Computed values

## second transition state in the aqueous cleavage of the Si-O bond of Si(CH3)(OH)2-OSiH3 (a cluster model of a low-k organosilicate) by NH2OH (by its O), 3 further explicit waters, etchant at 1 mol/L, associative path; at this point: Si-O breaks
B3LYP-D4/C-PCM results
Si-O distance (bond to the leaving group): 2.565 Å
magnitude of the imaginary frequency: 67 cm-1

## fifth transition state in the aqueous cleavage of the Si-O bond of SiF3-OSiH3 (a cluster model of SiO2) by H2PO4⁻, 3 further explicit waters, etchant at 1 mol/L, associative path; at this point: Si-O breaks
B3LYP-D4/C-PCM results
Si-O distance (bond to the leaving group): 2.987 Å
magnitude of the imaginary frequency: 58 cm-1